Computed values

Crystal; Case; Functional; Remark; Energy of mixing from HfSTe and HfSSe as such sheets [meV/atom]
ordered HfSTe0.5Se0.5; atomically thin sheet; SevenNet-l3i5 (machine-learned potential); doubtful: the cell and its end members may not have kept one structure; -6.485